Simulation summary

According to r2SCAN meta-GGA, the complex formed by a Ca dopant on a Zr site and a Cl dopant on an O site in monoclinic zirconium oxide [P2₁/c, no. 14] (charge -1, on the O site with 3 Zr at 2.05 to 2.16 Å) has a Bader charge of Zr (one atom 4.0 Å from the defect's centre) of 2.64 e and a Bader charge of Zr (one atom 4.2 Å from the defect's centre) of 2.64 e.